Mg5Eu [C2/m] | GGA-PBEsol | shortest distance from Mg to another atom: 2.978 Å